crystal, space group, functional, absorption of a small sphere in water (400 to 700 nm) [μm²/μm³], absorption of a small sphere in water (700 to 1350 nm) [μm²/μm³]
orthorhombic Y2NiGe6, Cmmm, r2SCAN, 14, 4.7
Fe2Pt3Au, P4/mmm, r2SCAN, 13, 4.7